ZnSrB$_{2}$O$_{5}$ (C2) by r2SCANh -> static dielectric constant κ 7.7
Gd3InO6 (Ia-3) by r2SCAN+rVV10, with HSE06's ε∞ -> static dielectric constant κ 12.7
Pb4Zr3TiO12 (Pm) by r2SCANh -> static dielectric constant κ 62.1; vs lab value: PbZr0.75Ti0.25O3 (alloy): static permittivity = 380 (ceramic, doped with 1 mol% Nb2O5)
Mo$_{2}$Ca$_{3}$O$_{7}$ (Cmc2$_{1}$) by r2SCAN, with PBEsol+U's ε∞ -> static dielectric constant κ 18.6
ZnTe by r2SCAN+rVV10 -> static dielectric constant κ 10.3; vs lab value: static permittivity = 9.7
Cu2MgSnS4 (I-42m) by r2SCAN+rVV10 -> static dielectric constant κ 9.9
Na$_{3}$GeTe$_{3}$ (P2$_{1}$/c) by r2SCANh -> static dielectric constant κ 12.0
Sn$_{7}$Ti$_{3}$O$_{20}$ (Cmmm) by r2SCAN meta-GGA -> static dielectric constant κ 21.8
Sn$_{2}$BeCaP$_{4}$ (I$\bar{4}$) by B3LYP -> static dielectric constant κ 11.7
AgIn(SeO4)2 (C2/m) by r2SCAN meta-GGA -> static dielectric constant κ 8.4
orthorhombic Nb$_{2}$BaO$_{6}$ (C222$_{1}$) by r2SCANh -> static dielectric constant κ 44.3; vs lab value: Nb2BaO6 (hexagonal): static permittivity = 42 (ceramic, microwave frequency)
wurtzite-derived TiZnN$_{2}$ by r2SCAN meta-GGA -> static dielectric constant κ 14.7
V$_{3}$CaO$_{8}$ (P2$_{1}$/m) by r2SCAN+U, with HSE06's ε∞ -> static dielectric constant κ 26.6
TiMnCa$_{2}$O$_{5}$ (Ima2) by r2SCAN+U, with HSE06's ε∞ -> static dielectric constant κ 24.9
PaLaS$_{4}$ (R$\bar{3}$m) by r2SCANh -> static dielectric constant κ 19.0
Na2LiInP2 (Ibam) by HSE06 hybrid DFT -> static dielectric constant κ 18.6
ThNBr (P4/nmm) by r2SCAN meta-GGA -> static dielectric constant κ 20.1
Nb$_{3}$Ba$_{5}$O$_{13}$ (P6$_{3}$/m) by r2SCAN, with HSE06's ε∞ -> static dielectric constant κ 10.1
ZnBaCl$_{4}$ (Pnna) by r2SCANh -> static dielectric constant κ 6.5
wolframite-type MgWO4 (P2/c) by r2SCANh -> static dielectric constant κ 13.1; vs lab value: static permittivity = 18 (298 K, eps11 component, 5-500 kHz)
VSb2O5 (Pnma) by r2SCAN+U, with PBEsol+U's ε∞ -> static dielectric constant κ 11.1
Cu2MgSiSe4 (Pmn21) by r2SCAN meta-GGA -> static dielectric constant κ 9.0
Na3PO4 (Pmn21) by r2SCAN meta-GGA -> static dielectric constant κ 4.5
CuAu-ordered GaInSb$_{2}$ by HSEsol -> static dielectric constant κ 15.9
KNa2GaS3 (P21/c) by r2SCAN meta-GGA -> static dielectric constant κ 8.1
Hg$_{2}$Mg$_{3}$Se$_{5}$ (C2) by r2SCANh -> static dielectric constant κ 10.8
Ca2Si5N8 (Cc) by r2SCAN meta-GGA -> static dielectric constant κ 10.8
SnCdRb$_{2}$S$_{4}$ (I$\bar{4}$2m) by HSEsol -> static dielectric constant κ 7.8
MgTi$_{2}$O$_{10}$P$_{2}$ (P2$_{1}$/c) by r2SCAN0 -> static dielectric constant κ 9.9
GaLi$_{3}$Cs$_{2}$O$_{4}$ (Ibam) by r2SCAN meta-GGA -> static dielectric constant κ 11.8
HfMgN$_{2}$ (R$\bar{3}$m) by r2SCAN meta-GGA -> static dielectric constant κ 42.9
Cr$_{4}$SmLa$_{3}$O$_{12}$ (Pm) by r2SCAN+U, with HSE06's ε∞ -> static dielectric constant κ 20.0